In2SbBi, germanium atom occupying a bismuth lattice site (site 2 of 3) in a sheet, on 1 of 6 sublattice sites
functional: r2SCAN meta-GGA
remark: doubtful
electron work function: 4.88 eV